First-principles data

At the DFT-r2SCAN level, LaTeSe2O (space group P4/nmm) shows a lattice constant a of 4.151 Å, a lattice constant c of 13.88 Å, a density of 6.116 g/cm³, a mean distance to the nearest neighbour of 2.570 Å, a shortest distance from Se to its first shell of neighbours of 2.552 Å and a longest distance from Se to its first shell of neighbours of 3.222 Å.

According to DFT-HSE06, rhombohedral Rb2CaSe2O8 (space group R-3m, #166) (-0.75% biaxial strain in the (0001) plane) has a lattice constant a of 5.698 Å, a lattice constant c of 21.95 Å, a density of 4.011 g/cm³, a mean distance to the nearest neighbour of 1.864 Å, a shortest distance from Ca to its first shell of neighbours of 2.523 Å and a longest distance from Ca to its first shell of neighbours of 2.523 Å.